DFT results

transition-state theory on rev-vdW-DF2//r²SCAN+rVV10 run on Si(100)-(2×1), with one H on each dimer atom, reaction Si-H* + Ge2H6 → Si-GeH3* + GeH4 (ligand exchange on a hydrogen-ended surface; GeH3 = germyl), 1.18 nm² cell (remark: not checked against measurements) finished: base-10 log of the elementary-step rate constant, in s⁻¹, from the adsorbed initial state at 300 °C = -5.6, base-10 log of the elementary-step rate constant, in s⁻¹, from the adsorbed initial state at 400 °C = -2.9
transition-state theory on rev-vdW-DF2//r²SCAN+rVV10 run on amorphous Si3N4 with NH2 and NH surface densities of 4.3 and 4.3 nm⁻², etch step (*N)2SiF2 + HF(g) + HF(g) → (*N)SiF3 + *NH + HF(g) (HF breaking the Si-N back bond, with a second HF as the proton's relay; once the site has reacted with 1 HF), Si site with initial bond lengths Si-F 1.59, 1.60 Å and Si-N 1.71, 1.73 Å, breaking the 1.71 Å bond, 1.16 nm² cell (remark: r2SCAN+rVV10 missed its lab check on barriers; a higher saddle may lie on the way; a proton is already shared or passed in the adsorbed state; its edge-sharing tetrahedra may be unusually reactive; one patch of a glass that a learned potential made; one site of one small amorphous model; the surface is metastable, as it has a lower form) finished: log base 10 of the per-second reaction rate constant of the adsorbed species at 25 °C = -6.1, log base 10 of the per-second reaction rate constant of the adsorbed species at 250 °C = 1.9, log base 10 of the per-second reaction rate constant of the adsorbed species at 600 °C = 6.2
transition-state theory on HSE06-D3(BJ)//r²SCAN+rVV10 run on α-cristobalite SiO2(101) slab with 4.9 single Si–OH groups per square nanometer of surface, reaction O-BMe2* + NH3 → O-BMe(NH2)* + CH4 (co-reactant's ligand exchange; following O-H* + BMe3 → O-BMe2* + CH4; the grafted B is bonded to one O of the surface), slab area 1.63 nm² per cell (remark: r2SCAN+rVV10 missed its lab check on barriers) finished: base-10 log of the elementary-step rate constant, in s⁻¹, from the adsorbed initial state at 300 °C = -2.0, base-10 log of the elementary-step rate constant, in s⁻¹, from the adsorbed initial state at 400 °C = 0.0
transition-state theory on ωB97M-V//r²SCAN+rVV10 run on Ge(100)-(2×1):OH,H with one OH and one H per dimer and the OH groups aligned along one side of the row, reaction O-H* + AlMe2(OiPr) → O-AlMe(OiPr)* + CH4 (first ligand exchange), periodic surface cell, 1.28 nm² (remark: r2SCAN+rVV10 missed its lab check on barriers) finished: log10[k(100 °C)/s⁻¹], starting from the adsorbed state = -0.7, log10[k(200 °C)/s⁻¹], starting from the adsorbed state = 2.3, log10[k(300 °C)/s⁻¹], starting from the adsorbed state = 4.2, log10[k(400 °C)/s⁻¹], starting from the adsorbed state = 5.6
transition-state theory on r²SCAN+rVV10 run on hydroxylated α-Al2O3(0001), with 15.3 bridging OH per nm², reaction O-H* + PCl3 → O-PCl2* + HCl (first ligand exchange), 1.37 nm² cell (remark: this method missed its lab check on barriers) finished: base-10 log of the elementary-step rate constant, in s⁻¹, from the adsorbed initial state at 300 °C = 6.7, base-10 log of the elementary-step rate constant, in s⁻¹, from the adsorbed initial state at 400 °C = 7.6
transition-state theory on rev-vdW-DF2//r²SCAN+rVV10 run on otherwise adsorbate-free Si(001)-(2×1), reaction SiH2Cl* → SiHCl* + H* (decomposition of an adsorbed fragment; the group's H moves to a surface Si atom that is three or more bonds from its site, and its Si atom bonds to a surface Si atom that is two bonds from its site) at the two atoms of one dimer (Ge-SiH2Cl and Ge-Cl), periodic surface cell, 2.36 nm² (remark: r2SCAN+rVV10 missed its lab check on barriers; a lower path may exist; may be too high, as neighbouring dimers tilt alike at a saddle; other bonds change too; the reference surface relaxed to a lower form) finished: log10[k(400 °C)/s⁻¹] = 2.7, log10[k(600 °C)/s⁻¹] = 4.9, log10[k(800 °C)/s⁻¹] = 6.3, log10[k(1000 °C)/s⁻¹] = 7.3